Calculated properties

dissociative ionization of gaseous BCl2(O2CH) to BCl2⁺ + O2CH + 2e⁻ by electron impact by r2SCAN-D4//ωB97X-D3(BJ) (remark: not checked against measurements) -> 0 K thermochemical threshold energy 12.58 eV
gas-phase dissociative attachment (e + Rh(SiH3)(CO)4 → CO + Rh(SiH3)(CO)3⁻) by ωB97M-V//ωB97X-D3(BJ) (remark: not checked against measurements) -> 0 K thermochemical threshold energy -0.81 eV
the gas-phase ion-pair formation e⁻ + SH(NEt2) → SH⁻ + NEt2⁺ (rearranged) + e⁻ by PBE0-D3(BJ)//ωB97X-D3(BJ) (remark: not checked against measurements) -> 0 K thermochemical threshold energy 5.39 eV
gas-phase dissociative attachment (e + WCl3(OH) → OH + WCl3⁻) by CCSD(T)//ωB97X-D3(BJ) (remark: not checked against measurements) -> 0 K thermochemical threshold energy 2.26 eV
gas-phase dissociative electron attachment e⁻ + Ru(PhEt)(C4H6) → Ru(C4H6)⁻ + PhEt, PhEt: ethylbenzene, ligand: butadiene by B2GP-PLYP-D3(BJ)//ωB97X-D3(BJ) (remark: not checked against measurements) -> 0 K thermochemical threshold energy 3.21 eV
dissociative electron ionisation of an isolated NiFCl molecule into NiF⁺, atomic chlorine and 2 outgoing electrons by B2GP-PLYP-D3(BJ)//ωB97X-D3(BJ) (remark: not checked against measurements) -> 0 K thermochemical threshold energy 13.33 eV
gas-phase dissociative ionization e⁻ + Nb(NtBu)Br → Nb(NtBu) + Br⁺ + 2 e⁻ by B2GP-PLYP-D3(BJ)//ωB97X-D3(BJ) (remark: not checked against measurements) -> 0 K thermochemical threshold energy 15.90 eV
the gas-phase dissociative ionization e⁻ + EtCp → C5H4⁺ (SMILES [C]1C=CC=C1) + C2H5 + 2 e⁻, parent molecule: ethylcyclopentadienyl radical by PBE0-D3(BJ)//ωB97X-D3(BJ) (remark: not checked against measurements) -> 0 K thermochemical threshold energy 12.84 eV
gas-phase dissociative electron attachment e⁻ + GeCl3(NHMe) → GeCl3⁻ + NHMe by B2GP-PLYP-D3(BJ)//ωB97X-D3(BJ) (remark: not checked against measurements) -> 0 K thermochemical threshold energy -0.45 eV
WH⁻ + O dissociation channel of electron attachment to an isolated W(O)H molecule by PBE0-D3(BJ)//ωB97X-D3(BJ) (remark: not checked against measurements) -> 0 K thermochemical threshold energy 6.17 eV
the gas-phase ion-pair formation e⁻ + RuOCl4 → RuOCl3⁺ + Cl⁻ + e⁻ by B2GP-PLYP-D3(BJ)//ωB97X-D3(BJ) (remark: not checked against measurements) -> 0 K thermochemical threshold energy 7.93 eV
the gas-phase ion-pair formation e⁻ + Si(OH)(OtBu) → Si(OtBu)⁺ + OH⁻ + e⁻ by B2GP-PLYP-D3(BJ)//ωB97X-D3(BJ) (remark: not checked against measurements) -> 0 K thermochemical threshold energy 9.31 eV
dissociative ionization of gaseous AsH2(NH2) to AsH2⁺ + NH2 + 2e⁻ by electron impact by CCSD(T)//ωB97X-D3(BJ) (remark: not checked against measurements) -> 0 K thermochemical threshold energy 12.03 eV
the gas-phase dissociative ionization e⁻ + Mo(NMe2)4 → Mo(NMe2)3⁺ + NMe2 + 2 e⁻ by B2GP-PLYP-D3(BJ)//ωB97X-D3(BJ) (remark: not checked against measurements; a ground state's spin is unsure) -> 0 K thermochemical threshold energy 8.64 eV
the gas-phase dissociative electron attachment e⁻ + CoO(OH) → CoO + OH⁻ by PBE0-D3(BJ)//ωB97X-D3(BJ) (remark: not checked against measurements) -> 0 K thermochemical threshold energy 2.34 eV
dissociative electron ionisation of an isolated HfClBr3 molecule into HfClBr2⁺, atomic bromine and 2 outgoing electrons by r2SCAN-D4//ωB97X-D3(BJ) (remark: not checked against measurements) -> 0 K thermochemical threshold energy 12.21 eV